DFT results

Mo2O5 in P21/c, no. 14 by r2SCAN+rVV10 -> mass density 5.57 g cm⁻³, cohesion energy 5.85 eV per atom, DOS at E_F 0.255 per eV per atom
Sn2Fe4TaHf in P4/mmm, no. 123 by r²SCAN -> mass density 11.26 g cm⁻³, energy above the lowest-energy combination of other phases 68 meV atom⁻¹, cohesion energy 5.00 eV per atom, DOS at E_F 0.52 per eV per atom
SnZn3Ti2 in Amm2, no. 38 by r²SCAN -> mass density 7.03 g cm⁻³, energy above the lowest-energy combination of other phases 31 meV atom⁻¹, cohesion energy 3.11 eV per atom, DOS at E_F 0.46 per eV per atom
SrC2 in Pa-3, no. 205 by r2SCAN+rVV10 -> mass density 3.21 g cm⁻³, energy above the lowest-energy combination of other phases 68 meV atom⁻¹, cohesion energy 5.89 eV per atom [experiment: SrC2 (I4/mmm): density 3.19 g/cm³ (pycnometry)]
FeLiSe2 in Pna21, no. 33 by r2SCAN+rVV10 -> mass density 4.02 g cm⁻³, energy above the lowest-energy combination of other phases 5 meV atom⁻¹, cohesion energy 3.75 eV per atom
AsF in P31 by r2SCAN+rVV10 -> mass density 4.03 g cm⁻³, energy above the lowest-energy combination of other phases 244 meV atom⁻¹, cohesion energy 3.26 eV per atom
AgCaTe2 in P1, no. 1 by r²SCAN -> mass density 5.65 g cm⁻³, energy above the lowest-energy combination of other phases 20 meV atom⁻¹, cohesion energy 3.35 eV per atom
Ni3ZnS4 in Pm-3n, no. 223 by r2SCAN+rVV10 -> mass density 5.10 g cm⁻³, energy above the lowest-energy combination of other phases 306 meV atom⁻¹, cohesion energy 3.91 eV per atom, DOS at E_F 0.19 per eV per atom
Bi3Pd3Y in Cmcm, no. 63 by r2SCAN+rVV10 -> mass density 11.04 g cm⁻³, energy above the lowest-energy combination of other phases 128 meV atom⁻¹, cohesion energy 4.12 eV per atom, DOS at E_F 0.46 per eV per atom
BiY2Se in P63/mmc, no. 194 by r²SCAN -> mass density 6.85 g cm⁻³, cohesion energy 4.74 eV per atom, DOS at E_F 0.469 per eV per atom
ZnGeSiO5 in C2/c, no. 15 by r²SCAN -> mass density 4.81 g cm⁻³, energy above the lowest-energy combination of other phases 74 meV atom⁻¹, cohesion energy 5.19 eV per atom
FeN2 in Pa-3 by r²SCAN -> mass density 5.73 g cm⁻³, energy above the lowest-energy combination of other phases 376 meV atom⁻¹, cohesion energy 4.48 eV per atom, DOS at E_F 0.46 per eV per atom